Computed values

α-gallium nitride, vacancy-Al pair (VGa–AlGa), charge -2, spin 1/2, about C1 symmetry, nucleus: Ga with 4 N at 1.92 to 1.97 Å, 1.92 Å from the atom with the most spin | DD-PBE0 on HSE06 geometries | CQ(⁶⁹Ga): 14.1 MHz | net spin within the atom's Voronoi cell: -0.004 electrons
β-gallium oxide, H-C pair (H_i–C_O), charge 0, spin 1/2, on the O site with 3 Ga at a mean 1.91 Å, about Cs symmetry, nucleus: Ga with 4 O at 1.83 to 1.87 Å, 3.51 Å from the atom with the most spin, mean of 2 alike | DD-PBE0 on HSE06 geometries (remark: this charge is never the stable one; the sign means little, as η is near 1) | CQ(⁶⁹Ga): 13.6 MHz
IGZO in P2/m, #10, Li-F pair (LiZn–FO), Ga and Zn ordered in rows, charge +2, spin 1, on the O site with 3 In and 1 Zn at a mean 2.12 Å, about C1 symmetry, nucleus: Ga with 5 O at 1.85 to 2.09 Å, 1.97 Å from the atom with the most spin, mean of 2 alike | r2SCAN on HSE06 geometries | CQ(⁶⁹Ga): 17.8 MHz | net spin within the atom's Voronoi cell: -0.009 electrons